{"compound": "InNi2Si2", "space_group": "I4/mmm", "method": "r2SCAN meta-GGA", "atomic volume [Å³/atom]": 14.7}
{"compound": "Cs2PdTe2", "space_group": "No. 71", "method": "MS2", "remark": "doubtful: it includes the strain energy of another functional's geometry", "ΔE_f [eV per atom]": -0.88}